| Compound | Case | Theory | Remark | Result |
|---|---|---|---|---|
| HfO2(001) (monoclinic, fluorinated, bridging F: 7.6 nm⁻²) | surface O atom (bonded to 2 Hf, and to Zn of the adsorbate; 0.3 Å below the adsorbate-free surface's top heavy atom) beside intact adsorbed ZnEt2, surface coverage 0.95 nm⁻² | PBEsol ΔSCF on r2SCAN+rVV10 geometries | its lab check passed, but had no case like this; one of several forms of this termination; the surface is metastable, as it has a lower form | O 1s binding energy (referenced to the vacuum level of the adsorbate-free surface, calibrated to one measured line) 536.02 eV; O 1s relative binding energy (substrate line set to zero) -0.50 eV |
| α-cristobalite SiO2(101) with 4.9 single silanols per nm² | surface O atom (bonded to H and Si, and to Ru of the adsorbate; level with the adsorbate-free surface's top heavy atom) beside the adsorbed product of the step O-Ru(EtCp)* + O3 → O-Ru(EtCpO3)* (earlier: Ru(EtCp)(dmpd) binds at O-H and loses dmpd as Hdmpd; dmpd = 2,4-dimethylpentadienyl), coverage 0.61 per nm² | PBEsol ΔSCF on r2SCAN+rVV10 geometries | its lab check passed, but had no case like this; the product may have lower forms | O 1s binding energy (referenced to the vacuum level of the adsorbate-free surface, calibrated to one measured line) 538.90 eV; O 1s relative binding energy (substrate line set to zero) 0.96 eV |
| bare a-Al2O3 | surface O atom (bonded to H and 2 Al; donating an H bond to O; 1.3 Å below the adsorbate-free surface's top heavy atom) beside reacted acetylacetone (enol) (split into C5H7O2 (on Al) and H (on O)), surface coverage 0.90 nm⁻² | r2SCAN ΔSCF on r2SCAN+rVV10 geometries | one small patch, and a learned potential made the glass; other products may be lower | O 1s binding energy (referenced to the vacuum level of the adsorbate-free surface, calibrated to one measured line) 538.68 eV; O 1s relative binding energy (substrate line set to zero) 1.81 eV; initial-state component of the O 1s binding energy shift with respect to the substrate line 1.35 eV; final-state contribution to the O 1s core-level shift relative to the substrate peak 0.46 eV |